Q: What does a mean-field microkinetic model on r2SCAN+rVV10//rev-vdW-DF2 (worse than guessing on published processes) give for thermal ALD of W on W(110) from WH2Cp2, then O3, then H2 (doses: 10 Pa for 2 s then 100 Pa for 10 s then 100 Pa for 10 s, with 5 s purges) (remark: this model missed its lab check; the precursor already loosens a ligand as it lands; the model has no sink for the precursor's carbon, so any that stays limits growth; saturation is unsure, as dense layers rebuild the surface)?
A: The lowest temperature of the ALD window (scanned from 50 to 400 °C) is 375 °C.

Task: estimate the result of a mean-field microkinetic model on optB88-vdW//rev-vdW-DF2 (worse than guessing on published processes) for thermal Rh ALD (Rh(acac)(cod) + H₂) on Rh(211) (doses: 10 Pa for 2 s then 100 Pa for 10 s, with 5 s purges, acac: acetylacetonate, cod: 1,5-cyclooctadiene) (remark: this model missed its lab check; every site acts as a step edge in the model; the precursor already loosens a ligand as it lands; the model has no sink for the precursor's carbon, so any that stays limits growth).
Answer: lowest temperature of the ALD window (scanned from 50 to 400 °C) 275 °C